| Formula | Space group | Theory | Remark | Result |
|---|---|---|---|---|
| monoclinic Sn2Ba3P4 | P21/c | r²SCAN+rVV10 | - | bulk elastic modulus 43 GPa |
| tetragonal TiAl3(101)/tetragonal TiSb2(110) interface | - | r²SCAN+rVV10 | - | W_sep 2.53 J/m²; closest atomic contact across the interface 2.61 angstrom; ΔΦ (TiAl3 relative to TiSb2) -0.353 eV |
| P4/mmm TiAl(101) on Pnma SnSe(100) | - | r²SCAN+rVV10 | - | closest atomic contact across the interface 2.43 angstrom; interface dipole potential 0.128 eV |
| cubic LaPd3(100)/cubic ZnCr2O4(100) interface | - | r²SCAN+rVV10 | - | closest atomic contact across the interface 2.39 angstrom; interface dipole potential -2.50 eV |
| Co(0001)–single-layer antimonene interface | - | r²SCAN+rVV10 | - | work of separation without relaxation 1.46 J/m²; vertical distance between the monolayer and the surface 2.38 angstrom; work function Φ of the contact 5.07 eV; vacuum level change (sheet-covered minus bare surface) -0.764 eV |
| monoclinic Ca3WO6(001) deposited on orthorhombic CaZrO3(010) | - | r²SCAN+rVV10 with HSE06 band edges | - | valence-band edge of Ca3WO6 above that of CaZrO3 -0.128 eV; conduction-band edge of Ca3WO6 above that of CaZrO3 -1.14 eV |
| monoclinic TaS3(10-1) on hexagonal ZnO(10-10) | - | r²SCAN+rVV10 with HSE06 band edges | this method failed a lab check: a barrier's change between two metals on one substrate | electron barrier height 0.707 eV; hole barrier height 1.81 eV |
| cubic Ta(100) on tetragonal Zr3GeO8(001) | - | r²SCAN+rVV10 with HSE06 band edges | this method failed a lab check: a barrier's change between two metals on one substrate | electron barrier height 1.20 eV; hole barrier height 4.52 eV |
| orthorhombic ScAlN2(100) [wurtzite (11-20)]/tetragonal InGaSb2(100) [zincblende (110)] interface | - | r²SCAN+rVV10 | - | W_sep 0.830 J/m²; closest atomic contact across the interface 1.91 angstrom; interface dipole potential -0.184 eV |
| orthorhombic Sc2MgO4 | Pnma | DFT-r2SCAN | - | volume 11.6 Å³ per atom |
| Cmcm BaPdS2(010) on Pnnm OsSb2(010) | - | r²SCAN+rVV10 with HSE06 band edges | - | valence-band edge of BaPdS2 above that of OsSb2 -0.125 eV; conduction-band edge of BaPdS2 above that of OsSb2 0.192 eV |
| hexagonal Mg(0001) on rhombohedral BaTiF6(11-20) | - | r²SCAN+rVV10 with HSE06 band edges | this method failed a lab check: a barrier's change between two metals on one substrate | electron barrier height 0.513 eV; hole barrier height 6.12 eV |
| hexagonal CuScO2(11-20)/cubic Ge(100) interface | - | r²SCAN+rVV10 | - | W_sep 0.937 J/m²; closest atomic contact across the interface 1.87 angstrom; interface dipole potential -1.44 eV |
| hexagonal NbN(10-10)/cubic RuAl(110) interface | - | r²SCAN+rVV10 | - | W_sep 3.30 J/m²; closest atomic contact across the interface 1.98 angstrom; ΔΦ (NbN relative to RuAl) 0.811 eV |
| P63/m Nb3Se4(10-10) on Pm-3n V3Si(100) | - | r²SCAN+rVV10 | - | W_sep 2.29 J/m²; closest atomic contact across the interface 2.52 angstrom; ΔΦ (Nb3Se4 relative to V3Si) -0.251 eV |
| Pd(111) on a PbWO4(101) substrate | - | r²SCAN+rVV10 with HSE06 band edges | - | electron barrier height 2.44 eV |